{"compound": "BaSrNb4O12", "space_group": "P2/m", "method": "PBE0-1/3", "remark": "doubtful: the cell and its end members may not have kept one structure", "energy of mixing from BaNb2O6 and SrNb2O6 in the Pbam structure [meV/atom]": 3.964}